CoAl [Pm-3m], free-standing 1.31 nm diameter [110] nanowire, 48 atoms per repeat, as Al24Co24, 300 K, current along the wire
functional: r²SCAN on rescaled PBEsol geometries
remark: not checked against measurements; the k-mesh may miscount a channel
ballistic conductance Gb: 7.84 G₀
area-specific ballistic conductance G_bal/A: 0.450 ×10¹⁵ S/m²
ballistic conductance per area normalized to the bulk value: 1.19
fraction of bulk conductivity at the same constant scattering time: 0.957
G↑/(G↑ + G↓) in the ballistic limit (↑ = majority spin): 43 %

cubic Mo [Im-3m], isolated [110] nanowire with a diameter of 0.6 nm, made, temperature 300 K, axial current flow, 8 atoms in the 1D unit cell
functional: PBEsol on rescaled r²SCAN geometries
remark: not checked against measurements; functionals differ widely on its moments; the k-mesh may miscount a channel
ballistic conductance G with a rigid -0.2 eV shift of the Fermi level: 3.90 G₀
ballistic conductance G with a rigid -0.1 eV shift of the Fermi level: 4.06 G₀
ballistic conductance G with a rigid +0.1 eV shift of the Fermi level: 2.83 G₀
ballistic conductance G with a rigid +0.2 eV shift of the Fermi level: 1.56 G₀

tetragonal TaP [I4_1md], isolated [110] nanowire with a diameter of 0.92 nm, made, 20 atoms per unit cell, composition Ta10P10, T = 300 K, transport along the wire axis
functional: r2SCAN meta-GGA
remark: not checked against measurements
ballistic conductance G with a rigid -0.2 eV shift of the Fermi level: 4.44 G₀
ballistic conductance G with a rigid -0.1 eV shift of the Fermi level: 3.80 G₀
ballistic conductance G with a rigid +0.1 eV shift of the Fermi level: 3.78 G₀
ballistic conductance G with a rigid +0.2 eV shift of the Fermi level: 3.27 G₀

tetragonal Mo2N [I4_1/amd], isolated [001] nanowire with a diameter of 0.48 nm, made, 12 atoms per unit cell, composition Mo8N4, T = 300 K, transport along the wire axis
functional: RPBE on rescaled r²SCAN geometries
remark: not checked against measurements
ballistic conductance G with a rigid -0.2 eV shift of the Fermi level: 2.27 G₀
ballistic conductance G with a rigid -0.1 eV shift of the Fermi level: 2.92 G₀
ballistic conductance G with a rigid +0.1 eV shift of the Fermi level: 2.89 G₀
ballistic conductance G with a rigid +0.2 eV shift of the Fermi level: 3.85 G₀

cubic Au [Fm-3m], isolated [110] nanowire with a diameter of 1.52 nm, made, temperature 300 K, axial current flow, 30 atoms in the 1D unit cell
functional: PBEsol on rescaled r²SCAN geometries
remark: not checked against measurements
ballistic conductance G with a rigid -0.2 eV shift of the Fermi level: 22.1 G₀
ballistic conductance G with a rigid -0.1 eV shift of the Fermi level: 21.6 G₀
ballistic conductance G with a rigid +0.1 eV shift of the Fermi level: 21.2 G₀
ballistic conductance G with a rigid +0.2 eV shift of the Fermi level: 20.8 G₀

TaN [P-6m2], free-standing 0.61 nm diameter [2-1-10] nanowire, 8 atoms per repeat, as Ta4N4, 300 K, current along the wire
functional: PBEsol on rescaled r²SCAN geometries
remark: not checked against measurements
ballistic conductance Gb: 3.12 G₀
area-specific ballistic conductance G_bal/A: 0.831 ×10¹⁵ S/m²
ballistic conductance per area normalized to the bulk value: 17.9
fraction of bulk conductivity at the same constant scattering time: 17.9
percentage of ballistic conductance from the spin channel that dominates transport: 50 %

NbAs [I41md], free-standing 0.43 nm diameter [110] nanowire, 4 atoms per repeat, as Nb2As2, 300 K, current along the wire
functional: r2SCAN meta-GGA
remark: not checked against measurements; magnetic here, unlike the bulk, perhaps spuriously
ballistic conductance Gb: 1.50 G₀
area-specific ballistic conductance G_bal/A: 0.804 ×10¹⁵ S/m²
ballistic conductance per area normalized to the bulk value: 14.3
fraction of bulk conductivity at the same constant scattering time: 28.9
G↑/(G↑ + G↓) in the ballistic limit (↑ = majority spin): 67 %

NiSi2 [Fm-3m], free-standing 1.34 nm diameter [110] nanowire, 41 atoms per repeat, as Ni14Si27, 300 K, current along the wire
functional: RPBE on rescaled r²SCAN geometries
remark: not checked against measurements
ballistic conductance Gb: 7.60 G₀
area-specific ballistic conductance G_bal/A: 0.406 ×10¹⁵ S/m²
ballistic conductance per area normalized to the bulk value: 0.683
fraction of bulk conductivity at the same constant scattering time: 0.700

Ta [Im-3m], free-standing 0.46 nm diameter [100] nanowire, 3 atoms per repeat, 300 K, current along the wire
functional: RPBE on rescaled r²SCAN geometries
remark: not checked against measurements; functionals differ widely on its moments
ballistic conductance G with a rigid -0.2 eV shift of the Fermi level: 3.86 G₀
ballistic conductance G with a rigid -0.1 eV shift of the Fermi level: 3.48 G₀
ballistic conductance G with a rigid +0.1 eV shift of the Fermi level: 2.13 G₀
ballistic conductance G with a rigid +0.2 eV shift of the Fermi level: 1.06 G₀

RuAl [Pm-3m], free-standing 1.33 nm diameter [111] nanowire, 54 atoms per repeat, as Al27Ru27, 300 K, current along the wire
functional: RPBE on rescaled r²SCAN geometries
remark: not checked against measurements; functionals differ widely on its moments; the k-mesh may miscount a channel
ballistic conductance G with a rigid -0.2 eV shift of the Fermi level: 9.52 G₀
ballistic conductance G with a rigid -0.1 eV shift of the Fermi level: 10.1 G₀
ballistic conductance G with a rigid +0.1 eV shift of the Fermi level: 11.0 G₀
ballistic conductance G with a rigid +0.2 eV shift of the Fermi level: 8.06 G₀

cubic NiAl [Pm-3m], isolated [110] nanowire with a diameter of 1.15 nm, made, 36 atoms per unit cell, composition Al18Ni18, T = 300 K, transport along the wire axis
functional: r2SCAN meta-GGA
remark: not checked against measurements; magnetic here, unlike the bulk, perhaps spuriously; functionals differ widely on its moments; its moments gain little, and may vanish with more k-points
ballistic conductance G with a rigid -0.2 eV shift of the Fermi level: 9.89 G₀
ballistic conductance G with a rigid -0.1 eV shift of the Fermi level: 11.3 G₀
ballistic conductance G with a rigid +0.1 eV shift of the Fermi level: 10.2 G₀
ballistic conductance G with a rigid +0.2 eV shift of the Fermi level: 10.4 G₀

hexagonal WC [P-6m2], isolated [2-1-10] nanowire with a diameter of 0.85 nm, made, 16 atoms per unit cell, composition W8C8, T = 300 K, transport along the wire axis
functional: r2SCAN meta-GGA
remark: not checked against measurements; magnetic here, unlike the bulk, perhaps spuriously; functionals differ widely on its moments; its moments gain little, and may vanish with more k-points; another spin state competes
ballistic conductance G with a rigid -0.2 eV shift of the Fermi level: 5.30 G₀
ballistic conductance G with a rigid -0.1 eV shift of the Fermi level: 6.09 G₀
ballistic conductance G with a rigid +0.1 eV shift of the Fermi level: 4.81 G₀
ballistic conductance G with a rigid +0.2 eV shift of the Fermi level: 6.81 G₀

PtAl [P213], free-standing 1.18 nm diameter [111] nanowire, 64 atoms per repeat, as Al32Pt32, 300 K, current along the wire
functional: PBEsol + non-self-consistent spin-orbit coupling on rescaled r²SCAN geometries
remark: not checked against measurements; the k-mesh may miscount a channel
ballistic conductance G with a rigid -0.2 eV shift of the Fermi level: 2.91 G₀
ballistic conductance G with a rigid -0.1 eV shift of the Fermi level: 2.72 G₀
ballistic conductance G with a rigid +0.1 eV shift of the Fermi level: 2.42 G₀
ballistic conductance G with a rigid +0.2 eV shift of the Fermi level: 2.46 G₀

cubic RhAl [Pm-3m], isolated [111] nanowire with a diameter of 0.81 nm, made, 20 atoms per unit cell, composition Al10Rh10, T = 300 K, transport along the wire axis
functional: RPBE on rescaled r²SCAN geometries
remark: not checked against measurements
ballistic conductance Gb: 3.52 G₀
area-specific ballistic conductance G_bal/A: 0.519 ×10¹⁵ S/m²
ballistic conductance per area normalized to the bulk value: 1.22
fraction of bulk conductivity at the same constant scattering time: 0.695

cubic Mo3Al [Pm-3n], isolated [111] nanowire with a diameter of 0.42 nm, made, 8 atoms per unit cell, composition Al2Mo6, T = 300 K, transport along the wire axis
functional: RPBE on rescaled r²SCAN geometries
remark: not checked against measurements; partly reconstructed from the ideal cut; functionals differ widely on its moments; its moments gain little, and may vanish with more k-points
ballistic conductance G with a rigid -0.2 eV shift of the Fermi level: 1.03 G₀
ballistic conductance G with a rigid -0.1 eV shift of the Fermi level: 0.811 G₀
ballistic conductance G with a rigid +0.1 eV shift of the Fermi level: 0.811 G₀
ballistic conductance G with a rigid +0.2 eV shift of the Fermi level: 1.27 G₀

Al3Sc [Pm-3m], free-standing 0.46 nm diameter [100] nanowire, 4 atoms per repeat, as Al3Sc, 300 K, current along the wire
functional: RPBE on rescaled r²SCAN geometries
remark: not checked against measurements
ballistic conductance G with a rigid -0.2 eV shift of the Fermi level: 2.08 G₀
ballistic conductance G with a rigid -0.1 eV shift of the Fermi level: 2.02 G₀
ballistic conductance G with a rigid +0.1 eV shift of the Fermi level: 2.11 G₀
ballistic conductance G with a rigid +0.2 eV shift of the Fermi level: 1.23 G₀

cubic TiN [Fm-3m], isolated [100] nanowire with a diameter of 0.59 nm, made, 12 atoms per unit cell, composition Ti6N6, T = 300 K, transport along the wire axis
functional: r2SCAN meta-GGA
remark: not checked against measurements
ballistic conductance Gb: 4.96 G₀
area-specific ballistic conductance G_bal/A: 1.43 ×10¹⁵ S/m²
ballistic conductance per area normalized to the bulk value: 1.27
fraction of bulk conductivity at the same constant scattering time: 0.965

cubic W [Im-3m], isolated [111] nanowire with a diameter of 0.94 nm, made, temperature 300 K, axial current flow, 12 atoms in the 1D unit cell
functional: r2SCAN meta-GGA
remark: not checked against measurements
ballistic conductance Gb: 10.3 G₀
area-specific ballistic conductance G_bal/A: 1.14 ×10¹⁵ S/m²
ballistic conductance per area normalized to the bulk value: 1.37
fraction of bulk conductivity at the same constant scattering time: 0.766

cubic Mo3Si [Pm-3n], isolated [100] nanowire with a diameter of 0.55 nm, made, 8 atoms per unit cell, composition Mo6Si2, T = 300 K, transport along the wire axis
functional: PBEsol on rescaled r²SCAN geometries
remark: not checked against measurements; very sensitive to the Fermi level
ballistic conductance Gb: 2.03 G₀
area-specific ballistic conductance G_bal/A: 0.667 ×10¹⁵ S/m²
ballistic conductance per area normalized to the bulk value: 0.823
fraction of bulk conductivity at the same constant scattering time: 0.707
G↑/(G↑ + G↓) in the ballistic limit (↑ = majority spin): 49 %

orthorhombic TiSi2 [Fddd], isolated [001] nanowire with a diameter of 1 nm, made, a < b < c setting, 48 atoms per wire unit cell, composition Ti16Si32, T = 300 K, transport along the wire axis
functional: r2SCAN meta-GGA
remark: not checked against measurements; partly reconstructed from the ideal cut; magnetic here, unlike the bulk, perhaps spuriously; functionals differ widely on its moments; the k-mesh may miscount a channel
ballistic conductance Gb: 2.24 G₀
area-specific ballistic conductance G_bal/A: 0.221 ×10¹⁵ S/m²
ballistic conductance per area normalized to the bulk value: 0.412
fraction of bulk conductivity at the same constant scattering time: 0.118
G↑/(G↑ + G↓) in the ballistic limit (↑ = majority spin): 56 %

cubic IrAl [Pm-3m], isolated [100] nanowire with a diameter of 1.17 nm, made, 24 atoms per unit cell, composition Al12Ir12, T = 300 K, transport along the wire axis
functional: RPBE on rescaled r²SCAN geometries
remark: not checked against measurements
ballistic conductance G with a rigid -0.2 eV shift of the Fermi level: 12.6 G₀
ballistic conductance G with a rigid -0.1 eV shift of the Fermi level: 11.6 G₀
ballistic conductance G with a rigid +0.1 eV shift of the Fermi level: 12.0 G₀
ballistic conductance G with a rigid +0.2 eV shift of the Fermi level: 12.0 G₀

tetragonal MoSi2 [I4/mmm], isolated [100] nanowire with a diameter of 1.26 nm, made, 30 atoms per unit cell, composition Mo10Si20, T = 300 K, transport along the wire axis
functional: PBEsol on rescaled r²SCAN geometries
remark: not checked against measurements
ballistic conductance G with a rigid -0.2 eV shift of the Fermi level: 8.36 G₀
ballistic conductance G with a rigid -0.1 eV shift of the Fermi level: 7.61 G₀
ballistic conductance G with a rigid +0.1 eV shift of the Fermi level: 7.01 G₀
ballistic conductance G with a rigid +0.2 eV shift of the Fermi level: 7.18 G₀

CuAl2 [I4/mcm], free-standing 1.35 nm diameter [100] nanowire, 60 atoms per repeat, as Al40Cu20, 300 K, current along the wire
functional: r2SCAN meta-GGA
remark: not checked against measurements; partly reconstructed from the ideal cut; the k-mesh may miscount a channel
ballistic conductance G with a rigid -0.2 eV shift of the Fermi level: 8.03 G₀
ballistic conductance G with a rigid -0.1 eV shift of the Fermi level: 7.54 G₀
ballistic conductance G with a rigid +0.1 eV shift of the Fermi level: 8.97 G₀
ballistic conductance G with a rigid +0.2 eV shift of the Fermi level: 7.26 G₀

tetragonal TaAs [I4_1md], isolated [110] nanowire with a diameter of 0.95 nm, made, 20 atoms per unit cell, composition Ta10As10, T = 300 K, transport along the wire axis
functional: r2SCAN meta-GGA
remark: not checked against measurements; partly reconstructed from the ideal cut
ballistic conductance G with a rigid -0.2 eV shift of the Fermi level: 2.00 G₀
ballistic conductance G with a rigid -0.1 eV shift of the Fermi level: 2.09 G₀
ballistic conductance G with a rigid +0.1 eV shift of the Fermi level: 1.95 G₀
ballistic conductance G with a rigid +0.2 eV shift of the Fermi level: 1.59 G₀

WSi2 [I4/mmm], free-standing 0.58 nm diameter [110] nanowire, 9 atoms per repeat, as W3Si6, 300 K, current along the wire
functional: r2SCAN meta-GGA
remark: not checked against measurements; partly reconstructed from the ideal cut; magnetic here, unlike the bulk, perhaps spuriously
ballistic conductance Gb: 3.24 G₀
area-specific ballistic conductance G_bal/A: 0.944 ×10¹⁵ S/m²
ballistic conductance per area normalized to the bulk value: 7.20
fraction of bulk conductivity at the same constant scattering time: 6.15
G↑/(G↑ + G↓) in the ballistic limit (↑ = majority spin): 77 %

cubic RuSi [Pm-3m], isolated [100] nanowire with a diameter of 0.57 nm, made, 6 atoms per unit cell, composition Ru3Si3, T = 300 K, transport along the wire axis
functional: PBEsol on rescaled r²SCAN geometries
remark: not checked against measurements
ballistic conductance G with a rigid -0.2 eV shift of the Fermi level: 1.35 G₀
ballistic conductance G with a rigid -0.1 eV shift of the Fermi level: 1.49 G₀
ballistic conductance G with a rigid +0.1 eV shift of the Fermi level: 3.13 G₀
ballistic conductance G with a rigid +0.2 eV shift of the Fermi level: 4.42 G₀

cubic Ir [Fm-3m], isolated [111] nanowire with a diameter of 0.57 nm, made, temperature 300 K, axial current flow, 12 atoms in the 1D unit cell
functional: PBEsol on rescaled r²SCAN geometries
remark: not checked against measurements; functionals differ widely on its moments; very sensitive to the Fermi level
ballistic conductance G with a rigid -0.2 eV shift of the Fermi level: 2.45 G₀
ballistic conductance G with a rigid -0.1 eV shift of the Fermi level: 2.21 G₀
ballistic conductance G with a rigid +0.1 eV shift of the Fermi level: 3.53 G₀
ballistic conductance G with a rigid +0.2 eV shift of the Fermi level: 4.29 G₀

cubic Al [Fm-3m], isolated [100] nanowire with a diameter of 2.35 nm, made, temperature 300 K, axial current flow, 109 atoms in the 1D unit cell
functional: PBEsol on rescaled r²SCAN geometries
remark: not checked against measurements; the k-mesh may miscount a channel
ballistic conductance Gb: 63.2 G₀
area-specific ballistic conductance G_bal/A: 1.11 ×10¹⁵ S/m²
ballistic conductance per area normalized to the bulk value: 0.720
fraction of bulk conductivity at the same constant scattering time: 0.548

hexagonal MoP [P-6m2], isolated [0001] nanowire with a diameter of 0.48 nm, made, 4 atoms per unit cell, composition Mo2P2, T = 300 K, transport along the wire axis
functional: PBEsol + non-self-consistent spin-orbit coupling on rescaled r²SCAN geometries
remark: not checked against measurements; partly reconstructed from the ideal cut
ballistic conductance G with a rigid -0.2 eV shift of the Fermi level: 1.82 G₀
ballistic conductance G with a rigid -0.1 eV shift of the Fermi level: 0.122 G₀
ballistic conductance G with a rigid +0.1 eV shift of the Fermi level: 0.0569 G₀
ballistic conductance G with a rigid +0.2 eV shift of the Fermi level: 0.960 G₀

Al3Ti [I4/mmm], free-standing 0.65 nm diameter [100] nanowire, D022 structure, 8 atoms per repeat, as Al6Ti2, 300 K, current along the wire
functional: r2SCAN meta-GGA
remark: not checked against measurements; magnetic here, unlike the bulk, perhaps spuriously; very sensitive to the Fermi level
ballistic conductance G with a rigid -0.2 eV shift of the Fermi level: 4.10 G₀
ballistic conductance G with a rigid -0.1 eV shift of the Fermi level: 2.70 G₀
ballistic conductance G with a rigid +0.1 eV shift of the Fermi level: 1.89 G₀
ballistic conductance G with a rigid +0.2 eV shift of the Fermi level: 1.78 G₀

cubic RhSi [P2_13], isolated [100] nanowire with a diameter of 1.15 nm, made, 38 atoms per unit cell, composition Rh19Si19, T = 300 K, transport along the wire axis
functional: r2SCAN meta-GGA
remark: not checked against measurements
ballistic conductance G with a rigid -0.2 eV shift of the Fermi level: 3.95 G₀
ballistic conductance G with a rigid -0.1 eV shift of the Fermi level: 3.71 G₀
ballistic conductance G with a rigid +0.1 eV shift of the Fermi level: 3.40 G₀
ballistic conductance G with a rigid +0.2 eV shift of the Fermi level: 3.63 G₀

cubic Cu [Fm-3m], isolated [111] nanowire with a diameter of 0.99 nm, made, temperature 300 K, axial current flow, 42 atoms in the 1D unit cell
functional: RPBE on rescaled r²SCAN geometries
remark: not checked against measurements
ballistic conductance G with a rigid -0.2 eV shift of the Fermi level: 9.02 G₀
ballistic conductance G with a rigid -0.1 eV shift of the Fermi level: 10.8 G₀
ballistic conductance G with a rigid +0.1 eV shift of the Fermi level: 8.32 G₀
ballistic conductance G with a rigid +0.2 eV shift of the Fermi level: 10.6 G₀